Calculated properties

the 8-formula-unit SrTiO₃ perovskite supercell with 5 Zr substituted for Ti (one SQS supercell, lattice and ions fully relaxed) was studied in LDA (remark: not checked against measurements), where its formation energy relative to 0.375 perovskite SrTiO₃ + 0.625 perovskite SrZrO₃ equals 78.1 meV per formula unit.